Simulation summary

monoclinic ZnRb3O3 (C2/m, no. 12) by r²SCAN -> heat of formation -1.28 eV/atom
Y2MgInC (P4/mmm) by r²SCAN -> heat of formation -0.46 eV/atom
rhombohedral La8P3Te3S (R-3m, no. 166) by r2SCAN+rVV10 -> heat of formation -1.80 eV/atom
monoclinic PaTlBr6 (C2/m, no. 12) by r2SCAN+rVV10 -> heat of formation -1.43 eV/atom